Calculations on an O atom (neighbours Zn at 1.96 Å (which has 4 O), In at 2.18 Å (4 O), In at 2.19 Å (3 O), In at 2.22 Å (5 O); 3.36 Å from the defect) at an O vacancy holding one H (charge 0; as H on metal; the missing O was bonded to 2 In and 1 Zn; nearest metals In at 1.9 Å, In at 2.2 Å, Zn at 2.4 Å, Ga at 3.4 Å and Ga at 3.6 Å) in amorphous-phase InGaZnO4 with LAK on r²SCAN geometries (remark: a learned potential made the glass; it may ionize in a larger cell; this form is never the stable one in HSE06) yield a s-orbital spin population in the atom's PAW sphere of 0.010 electrons and a p-orbital spin population in the atom's PAW sphere of 0.064 electrons.